tetragonal (P42/nmc) ZrO2 with La on 6.25% of the cation sites and Ta on 6.25% of the cation sites, clamped to the polar phase's (001) plane at 0% biaxial strain, in its own lowest orientation, one quasi-random Zr28La2Ta2O64 cell; r²SCAN+rVV10; mean Born dynamical charge of La 4.28 e; mean Born dynamical charge of Zr 5.44 e; mean Born dynamical charge of Ta 6.19 e; mean Born dynamical charge of O -2.71 e
lanthanum–aluminum co-doped tetragonal HfO2 (P42/nmc), on 3.12% and 3.12% of cation sites respectively, with 1.56% of O sites vacant as compensation, fully relaxed, single Hf30LaAlO63 SQS; r²SCAN+rVV10 (remark: the tetragonal cell is distorted, and is tetragonal only on average); mean Born dynamical charge of La 4.14 e; mean Born dynamical charge of Hf 5.22 e; mean Born dynamical charge of Al 3.20 e; mean Born dynamical charge of O -2.60 e
monoclinic Hf0.5Zr0.5O2, space group P21/c, doped with lanthanum (6.25% of cation sites) and containing 1.56% compensating oxygen vacancies, epitaxially strained to the (111) plane of the polar phase at +2% biaxial strain, in its own lowest-energy orientation, single Hf15Zr15La2O63 SQS; r²SCAN+rVV10; mean Born dynamical charge of La 4.33 e; mean Born dynamical charge of Hf 5.18 e; mean Born dynamical charge of Zr 5.24 e; mean Born dynamical charge of O -2.62 e
polar orthorhombic (space group No. 29) ZrO2 co-substituted with La (6.25% of cation sites) and Al (6.25% of cation sites) plus compensating O-site vacancies (3.12% of O sites), fully relaxed, single Zr28La2Al2O62 SQS; r²SCAN+rVV10 (remark: the polar phase is strongly distorted); mean Born dynamical charge of La 4.25 e; mean Born dynamical charge of Zr 5.29 e; mean Born dynamical charge of Al 3.22 e; mean Born dynamical charge of O -2.63 e
polar o-HfO2 co-doped on the cation sublattice with La (6.25%) and Nb (6.25%), (001) film, biaxial strain ε = +2%, one quasi-random cation arrangement in a Hf28La2Nb2O64 cell; r²SCAN+rVV10; mean Born dynamical charge of La 4.30 e; mean Born dynamical charge of Hf 5.23 e; mean Born dynamical charge of Nb 6.12 e; mean Born dynamical charge of O -2.61 e
HfO2 in the tetragonal P42/nmc structure with La replacing 6.25% of the cations, charge-balanced by vacancies on 1.56% of the O sites, epitaxially strained to the (001) plane of the polar phase at -2% biaxial strain, in its own lowest-energy orientation, single Hf30La2O63 SQS; r²SCAN+rVV10 (remark: the tetragonal cell is distorted, and is tetragonal only on average); mean Born dynamical charge of La 4.22 e; mean Born dynamical charge of Hf 5.20 e; mean Born dynamical charge of O -2.61 e
monoclinic Hf0.5Zr0.5O2, space group P21/c, doped with lanthanum (12.5% of cation sites) and containing 3.12% compensating oxygen vacancies, epitaxially strained to the (001) plane of the polar phase at +2% biaxial strain, in its own lowest-energy orientation, single Hf14Zr14La4O62 SQS; r²SCAN+rVV10; mean Born dynamical charge of La 4.28 e; mean Born dynamical charge of Hf 5.14 e; mean Born dynamical charge of Zr 5.20 e; mean Born dynamical charge of O -2.61 e
polar orthorhombic (Pca21) ZrO2 with La on 12.5% of the cation sites, Ti on 6.25% of the cation sites and compensating vacancies on 3.12% of the O sites, stress-free, one quasi-random Zr26La4Ti2O62 cell; r²SCAN+rVV10 (remark: the polar phase is strongly distorted); mean Born dynamical charge of La 4.29 e; mean Born dynamical charge of Zr 5.37 e; mean Born dynamical charge of Ti 4.94 e; mean Born dynamical charge of O -2.69 e